Calculated properties

With r2SCAN, we obtain for K2SiP2 in No. 72 a magnetic moment of 0.00 μB per atom.
Calculations on Zn2NBr in No. 33 with r2SCAN yield a magnetic moment of 0.00 μB per atom.
With LDA, we obtain for Sc5B6 in No. 187 a magnetic moment of 0.04 μB per atom.
With PBEsol, we obtain for Ir6Th2B3 in No. 25 a magnetic moment of 0.00 μB per atom.
With r2SCAN+rVV10, we obtain for BiTh in No. 225 a magnetic moment of 0.00 μB per atom.
With r2SCAN+rVV10, we obtain for LiCu5BeBF16 in No. 1 (remark: the magnetic order is undecided) a magnetic moment of 0.04 μB per atom.
With r2SCAN, we obtain for NiLiSb in No. 216 a magnetic moment of 0.00 μB per atom.
Calculations on Ca2BaSb2 in No. 164 with r2SCAN yield a magnetic moment of 0.00 μB per atom.
Calculations on AuBr2Cl in No. 12 with r2SCAN+rVV10 yield a magnetic moment of 0.00 μB per atom.
With r2SCAN, we obtain for low-cristobalite aluminium phosphate a magnetic moment of 0.00 μB per atom.
Calculations on IrRbS2 in No. 160 with r2SCAN yield a magnetic moment of 0.00 μB per atom.
Calculations on HfHg in P4/mmm with PBEsol yield a magnetic moment of 0.00 μB per atom.
With r2SCAN, we obtain for MoSi in No. 221 (remark: the magnetic order is undecided) a magnetic moment of 0.09 μB per atom.
Calculations on NbO3CN in No. 4 with rev-vdW-DF2 yield a magnetic moment of 0.00 μB per atom.
With r2SCAN+rVV10, we obtain for HgBiAgI6 in No. 146 a magnetic moment of 0.00 μB per atom.
Calculations on Rb2GaCl7 in P21/m with r2SCAN yield a magnetic moment of 0.00 μB per atom.
Calculations on NaNbS2 in P-6m2 with r2SCAN+rVV10 yield a magnetic moment of 0.00 μB per atom.
Calculations on Zr2Te3Br in No. 156 with rev-vdW-DF2 yield a magnetic moment of 0.00 μB per atom.
Calculations on Zn2BiNa3O6 in No. 12 with HSE06 yield a magnetic moment of 0.00 μB per atom.
With r2SCAN+D4, we obtain for BiYS2I2 in No. 25 a magnetic moment of 0.00 μB per atom.
With r2SCAN+rVV10, we obtain for Ba3SiO5 in I4/mcm a magnetic moment of 0.00 μB per atom.
Calculations on Zn2PdNi2 in No. 139 with r2SCAN yield a magnetic moment of 0.00 μB per atom.
With r2SCAN, we obtain for Rb2NbO4H in No. 1 a magnetic moment of 0.00 μB per atom.
Calculations on LaC2 in Cmcm with r2SCAN yield a magnetic moment of 0.00 μB per atom.